{"formula": "ScInAl2N4", "sg": "Pm", "case": "C substituting for N (next to 3 Al and 1 In), 1 in 16", "xc": "GGA-PBE", "substitutional energy [eV]": 3.71}
{"formula": "copper(II) oxide", "sg": "P42/mmc, no. 131", "case": "Cl-on-O substitution, 1 in 16", "xc": "SevenNet-l3i5 (machine-learned potential)", "substitutional energy [eV]": 1.24}
{"formula": "MoHf2SiC4", "sg": "P3m1, no. 156", "case": "N-on-C substitution (next to 1 Hf and 3 Mo), 1 in 16", "xc": "PET-MAD-S 1.6 (machine-learned potential)", "substitutional energy [eV]": -1.61}
{"formula": "GaAlN2", "sg": "R3m", "case": "C substituting for N (next to 1 Al and 3 Ga), 1 in 14", "xc": "GGA-PBE", "substitutional energy [eV]": 3.81}